{"formula": "NiAg₂Al₃", "sg": "P6̄m2", "case": "neutral point defect Va_{Ni}, 24-atom cell, chemical potentials of the pure elements", "xc": "PBEsol", "energy of formation [eV]": 1.3}
{"formula": "Ca4LaSe5", "sg": "I4/mmm", "case": "neutral Ca vacancy (site 2 of 2), 30-atom cell, from the pure elements", "xc": "r²SCAN", "energy of formation [eV]": 2.4}
{"formula": "La₂YSc", "sg": "Cm", "case": "neutral point defect Va_{La} (site 2 of 2), 36-atom cell, chemical potentials of the pure elements", "xc": "LDA", "remark": "doubtful: it includes the strain energy of another functional's geometry", "energy of formation [eV]": 1.7}
{"formula": "ScZr₄N", "sg": "P1̄", "case": "neutral point defect Zrᵢ, 36-atom cell, chemical potentials of the pure elements", "xc": "PBEsol", "energy of formation [eV]": 2.7}